Calculated properties

According to r²SCAN-D4//ωB97X-D3(BJ), gaseous SiHMe (name: hydrido(methyl)silicon) (remark: this method's mean absolute error is over its lab check's limit) has an EA_adiab of 0.96 eV.
According to B2GP-PLYP-D3(BJ)//ωB97X-D3(BJ), gaseous tfac (name: the neutral radical of the trifluoroacetylacetonato ligand) has an EA_adiab of 3.57 eV.
According to ωB97M-V//ωB97X-D3(BJ), gaseous HfH3 (name: hafnium trihydride) (remark: not checked against measurements; a ground state's spin is unsure) has an EA_adiab of 0.44 eV and a vertical detachment energy of the anion of 0.42 eV.
According to ωB97M-V//ωB97X-D3(BJ), gaseous TeCl4 (name: tellurium tetrachloride) has an EA_adiab of 3.30 eV.